1. gas-phase reaction InF2Cl → InFCl + F: PBE0-D3(BJ) reactant In-F distance to the leaving group 1.923 Å, Wiberg-Mayer bond order to the leaving group (total) 0.66, relaxed stretching force constant of the bond being broken 367 N/m, Σq_Bader over the atoms of the leaving ligand, reactant state -0.70 e, electronic dissociation energy to unrelaxed fragments 424 kJ mol⁻¹